We ran SevenNet-l3i5 (machine-learned potential) on PdPtTe<sub>2</sub>Se<sub>2</sub> [P3m1] (1 + 1 superlattice) (remark: doubtful: it relaxed to a cell whose proportions differ from the given one's by over 8%) and found that its bulk modulus is 31 GPa.

When MnFeCo4Ni2 [P3m1] (1 + 1 superlattice) is calculated with SevenNet-0 (machine-learned potential), the bulk modulus is 208 GPa.

When NiAgCu<sub>2</sub> [I4/mmm] is calculated with SevenNet-0 (machine-learned potential), the bulk modulus is 130 GPa.

We ran PBEsol on PdPtAs4 [C2] (2 + 2 superlattice) and found that its bulk modulus is 97 GPa.